rev-vdW-DF2 gives SiHF on Mo(110) (remark: this method missed its lab check) a formation energy (against HF(g), SiH4(g) and H2(g)) of -2.92 eV.

RPBE//rev-vdW-DF2 gives CH<sub>3</sub>C(O)CHC(CH<sub>2</sub>)O on Ru(10-15) (remark: the same calculation in rev-vdW-DF2 missed its lab check) a formation energy (against CH4(g), H2O(g) and H2(g)) of 5.83 eV.